Calculated properties

crystal; symmetry; functional; result
Na2OsCl6; R-3; r2SCAN+rVV10; sizes of spin moments (with spin-orbit coupling, Os) 1.11 μB
K₅WO₆; C2/m; r2SCAN meta-GGA; "sizes of spin moments (with spin-orbit coupling, O) 0.16 μB; net spin moment (with spin-orbit coupling) 1.00 μB per formula unit"
RbPbCuF₆; Imma; r2SCAN+U; sizes of spin moments (with spin-orbit coupling, Cu) 1.19 μB
ThCr2Si2-type TlCo₂S₂; I4/mmm; r2SCAN meta-GGA; "sizes of spin moments (with spin-orbit coupling, Co) 2.15 μB; sizes of spin moments (with spin-orbit coupling, S) 0.19 μB"